Simulation summary

Within HSE06, Pt on Ce's site in ceria (CeO2) (Fm-3m) is found to have a distance from the Pt atom to its nearest neighbour, O (charge -2) of 1.99 Å and a displacement of the Pt atom from the lattice site (charge -2) of 1.30 Å.
Pt<sub>Mg</sub> in ordered Mg<sub>0.5</sub>Zn<sub>0.5</sub>O (Pmc2<sub>1</sub>) (ordered phase of the alloy) was studied in r2SCAN (remark: this charge state isn't settled), where its distance from the Pt atom to its nearest neighbour, O (charge +1) equals 2.08 Å, its displacement of the Pt atom from the lattice site (charge +1) equals 0.09 Å, its distance from the Pt atom to its nearest neighbour, O (charge 0) equals 2.02 Å and its displacement of the Pt atom from the lattice site (charge 0) equals 0.52 Å.